Simulation summary

the reaction hfac* → CF3C(O)CC(CF3)O* + H* on Ru(0001), hfac: hexafluoroacetylacetonate; harmonic transition-state theory on optB88-vdW//rev-vdW-DF2 (remark: the same calculation in rev-vdW-DF2 missed its lab check on barriers); log10 k_fwd (s⁻¹) at 200 °C: 5.0; log10 k_fwd (s⁻¹) at 300 °C: 6.6; log10 k_fwd (s⁻¹) at 400 °C: 7.7; lg(k_rev/s⁻¹) at 300 °C, site-normalised, unit coverages: 5.7
CCHCHCCCHO(ads) → CCHCHCCCO(ads) + H(ads) on the Mo(111) surface; harmonic transition-state theory on optB88-vdW//rev-vdW-DF2 (remark: the same calculation in rev-vdW-DF2 missed its lab check on barriers); log10 k_fwd (s⁻¹) at 200 °C: 6.9; log10 k_fwd (s⁻¹) at 300 °C: 8.0; log10 k_fwd (s⁻¹) at 400 °C: 8.8; lg(k_rev/s⁻¹) at 300 °C, site-normalised, unit coverages: 4.8
reaction RhCp(CO)2* + O* → Rh(cyclo[CCHCHCHCH])(CO)2* + OH* on Rh(111); harmonic transition-state theory on RPBE//rev-vdW-DF2; log10(kf/s⁻¹) at 200 °C, per site at unit coverages: -0.7; log10(kf/s⁻¹) at 300 °C, per site at unit coverages: 1.6; log10(kf/s⁻¹) at 400 °C, per site at unit coverages: 3.3